Simulation summary

InGa2P3 (Cmc21), +1% uniaxial strain along [100] | GFN1-xTB (tight binding) | volume: 23.5 A^3/atom